Calculated properties

Within PBE, CrSi2B2 (space group Pnnm) is found to have a volume per atom of 10.6 A^3/atom.
FrSb3F10 (space group C2/m) was studied in r²SCAN, where its volume per atom equals 20.0 A^3/atom.